Simulation summary

- Mg4ZrAg5 intermetallic (P4/mmm, tetragonal), biaxially strained by +0.5% in the (110) plane: r2SCAN lattice constant a 3.176 angstrom, unit-cell parameter c 18.26 angstrom, mass density 6.563 g/cc, nearest-neighbor distance averaged over all atoms 2.869 angstrom, shortest center-to-vertex distance in the Ag coordination polyhedron 2.852 angstrom, longest center-to-vertex distance in the Ag coordination polyhedron 3.562 angstrom
- Ag2Zn5Al intermetallic (Pbam, orthorhombic), biaxially strained by +3% in the (010) plane: r2SCAN-L density of electronic states g(E) within roughly 0.4 eV on either side of the Fermi level 0.295 states/eV per atom
- V4Pd4AgAu3 (C2), +0.5% biaxial strain in the (001) plane: PBEsol (remark: doubtful) longest center-to-vertex distance in the V coordination polyhedron 2.823 angstrom, εzz (z normal to the (001) plane) -0.486 %
- C14H12N2S4 (P-1, triclinic), P = 2 GPa: HSE06+D3 (remark: doubtful) me* 1.89 mₑ